orthorhombic SbN2F5 (space group Immm), C dopant on a N site (C(N)), 1 of 8 replaced by HLE16 → calculated largest spacing between adjacent energy levels near the Fermi level 2.352 eV, calculated HOMO-LUMO energy gap ΔE_HL 2.352 eV
orthorhombic BaO6Cl2 (space group Fdd2), S dopant on an O site (S(O)) (site 2 of 3), 1 of 24 replaced by HSE06 → calculated largest spacing between adjacent energy levels near the Fermi level 4.803 eV, calculated HOMO-LUMO energy gap ΔE_HL 4.803 eV
orthorhombic ordered Si0.5Sn0.5 (space group Pmm2) by HISS → calculated largest spacing between adjacent energy levels near the Fermi level 0.487 eV, calculated HOMO-LUMO energy gap ΔE_HL 0.487 eV
triclinic Li3IrO4 (space group P-1), neutral Li vacancy (V(Li)) (site 1 of 2), 32 atoms per supercell by HSE06 → calculated largest spacing between adjacent energy levels near the Fermi level 0.919 eV, calculated HOMO-LUMO energy gap ΔE_HL 0.000 eV, total spin moment per cell 1 μB, maximum atom-resolved spin moment 1.161 μB
monoclinic SrVO3 (space group P2_1/m) by HSE06 (remark: doubtful) → calculated largest spacing between adjacent energy levels near the Fermi level 2.509 eV
monoclinic SrZnB2O5 (space group C2), neutral O vacancy (V(O)) (site 3 of 3), 27 atoms per supercell by DD-r2SCANH → calculated largest spacing between adjacent energy levels near the Fermi level 6.181 eV, calculated HOMO-LUMO energy gap ΔE_HL 6.181 eV
WSSe, Sb dopant on a W site (Sb(W)) (next to 4 S and 2 Se) in a sheet, 12.5% Sb-doped by HSE06 → calculated largest spacing between adjacent energy levels near the Fermi level 0.622 eV, calculated HOMO-LUMO energy gap ΔE_HL 0.000 eV
Ti2Si3C5 (space group I-4m2), Hf substituting for Ti, 1 in 10 by r²SCAN → calculated largest spacing between adjacent energy levels near the Fermi level 0.475 eV, calculated HOMO-LUMO energy gap ΔE_HL 0.475 eV
monoclinic Pb2HfTiO6 (space group Cm), neutral O vacancy (V(O)) (site 4 of 4), 30 atoms per supercell by PBEsol0 (remark: doubtful) → calculated largest spacing between adjacent energy levels near the Fermi level 2.217 eV
CaGeO3 perovskite (space group Pnma), Y substituting for Ca, 1 in 8 by HSE06 → calculated largest spacing between adjacent energy levels near the Fermi level 3.578 eV, calculated HOMO-LUMO energy gap ΔE_HL 0.000 eV
orthorhombic Ag2HgSiS4 (space group Pmn2_1) by HSE06 → calculated largest spacing between adjacent energy levels near the Fermi level 1.691 eV, calculated HOMO-LUMO energy gap ΔE_HL 1.691 eV
inverse perovskite Sr3GeO (space group Pnma), Cl dopant on an O site (Cl(O)), 1 of 8 replaced by r²SCAN → calculated largest spacing between adjacent energy levels near the Fermi level 0.885 eV, calculated HOMO-LUMO energy gap ΔE_HL 0.000 eV